When Ru3Se8 [R-3] is calculated with DFT-r2SCAN, the elastic tensor component C11 is 174 GPa, the elastic tensor component C12 is 44.0 GPa, the elastic tensor component C13 is 53.1 GPa, the elastic tensor component C33 is 138 GPa, the elastic tensor component C44 is 82.3 GPa and the elastic tensor component C14 is 21.5 GPa.